Computed values

Ca2Os2SiGeC (Cm) was studied in LDA (remark: doubtful: it includes the strain energy of another functional's geometry), where its mixing energy relative to Ca2Os2Ge2C and Ca2Os2Si2C in the C2/m structure equals -1.587 meV atom⁻¹.